Calculations on TiTaCSi (Pmm2) with DFT-HSE06 yield a ΔE_f of -0.34 eV atom⁻¹. Calculations on ZrSi5C6 (R3) with PET-OMAD-S (machine-learned potential) yield a ΔE_f of -0.14 eV atom⁻¹. With BLYP, we obtain for Ca2ZnAuN (P4/mmm) a ΔE_f of -0.79 eV atom⁻¹. With DFT-HSE06, we obtain for ordered CdSe0.6Te0.4 (R3m) a ΔE_f of -0.68 eV atom⁻¹. With r²SCAN+rVV10, we obtain for Sc2N (I4_1/amd) (remark: doubtful: it includes the strain energy of another functional's geometry) a ΔE_f of -1.47 eV atom⁻¹. With DFT-PBEsol, we obtain for Sc2HfVO (P4/mmm) (remark: not the ground state) a ΔE_f of -1.05 eV atom⁻¹. With r²SCAN+SOC, we obtain for RbSiH2 (C2) a ΔE_f of -0.17 eV atom⁻¹. Calculations on IrSF (P3m1) with DFT-HSE06 (remark: doubtful: it includes the strain energy of another functional's geometry) yield a ΔE_f of -0.94 eV atom⁻¹.